DFT results

crystal, symmetry, functional, remark, energy of formation [eV per atom]
tetragonal Pt3Rh5, P4/mmm, optB88-vdW, doubtful: it includes the strain energy of another functional's geometry, 0.0
tetragonal Ru5V4Zr, P4/mmm, MACE-MPA-0 (machine-learned potential), -, -0.3
Rb3NbSe2Te2, Fmm2, PET-OMat-S (machine-learned potential), -, -1.0
K4Ag3AuC8, Fmmm, DFT-r2SCAN, -, 0.2
tetragonal N3Ti4, I4/mmm, DFT-HSE06, doubtful: it includes the strain energy of another functional's geometry, -1.7
cubic Cr4MnTi3, Im-3m, RPA@PBEsol, doubtful: it includes the strain energy of another functional's geometry, 0.1
monoclinic BeCd2MgTe4, Cm, OFR2, doubtful: it includes the strain energy of another functional's geometry, -0.5
Co2Cu3AgAl4, Amm2, DFT-r2SCAN, -, 0.1
orthorhombic Hf2Mo3Si3V, Amm2, DFT-PBEsol, -, -0.6
rhombohedral HgInPSe, R3m, r²SCAN+SOC, doubtful: it includes the strain energy of another functional's geometry, -0.4
monoclinic LaO4Ta, -, r²SCAN+rVV10, -, -3.6
La2Pd6P, R-3m, DFT-PBEsol, -, -0.9